La3IrIn3Sn2 (P-62m), Y_La defect, 16.7% Y doping
functional: HSE03
density of states within about 0.4 eV of the Fermi energy: 0.294 states/eV per atom

Ta8Ir8Al15Pb (I4mm)
functional: r²SCAN
density of states within about 0.4 eV of the Fermi energy: 0.269 states/eV per atom

BaPdZnSb2 (Cmme), Bi_Sb defect (4-fold site), substituted fraction x = 1/12
functional: BEEF-vdW
density of states within about 0.4 eV of the Fermi energy: 0.304 states/eV per atom

Hf5ZrN5 (C2/m), neutral Va_Hf defect (site 1 of 3), 44-atom supercell
functional: GGA-PBEsol
density of states within about 0.4 eV of the Fermi energy: 0.323 states/eV per atom